First-principles data

Within DFT-r2SCAN, Al7B12 [Immm] (without spin polarization) is found to have a volume of 8.8 Å3/atom.